Simulation summary

Crystal; Space group; System; Method; Result; measured
lutetium tungsten oxide (LuWO4); Cmmm, no. 65; -; DFT (PBEsol); volume 12.4 Å³/atom; -
Pt-Ni-In compound PtNi4In; P-6m2, no. 187; -; MACE-MPA-0 (machine-learned potential); formation enthalpy 0.02 eV atom⁻¹; -
ordered Cs0.25K0.25Na0.5HgP; I4mm, no. 107; -; PET-OMAD-S (machine-learned potential); formation enthalpy -0.14 eV atom⁻¹; -
MnBaCO3F2; P63/m, no. 176; spins ferromagnetic; mTASK; calculated band gap Eg 5.33 eV; -
beryllium magnesium sulfide (BeMg3S4); I-42m, no. 121; -; DFT (PBEsol); "C13 56.96 GPa; C33 83.33 GPa; C44 35.23 GPa; VRH Poisson's ratio 0.335; vL (polycrystal) 6.777 km s⁻¹; aggregate shear-wave velocity VS 3.379 km s⁻¹"; -
PtTiSe2Te2; P3m1, no. 156; -; r²SCAN+D3(BJ); volume 24.6 Å³/atom; -
ZrTiO4; C2/m; -; DFT (r2SCAN); formation enthalpy -3.52 eV atom⁻¹; ZrTiO4 (Pbcn): formation enthalpy -2024.1 kJ/mol (298 K)
tetrapotassium cadmium hexachloride (K4CdCl6); R-3c, no. 167; -; revM06; calculated direct gap Eg,dir 7.074 eV; -